First-principles data

## MgBe2HgTe4 (P-42m)
r²SCAN+D3(BJ) results
remark: doubtful: the cell and its end members may not have kept one structure
alloy formation enthalpy from the P-43m parent compounds Be3HgTe4 and Mg3HgTe4: 16.68 meV atom⁻¹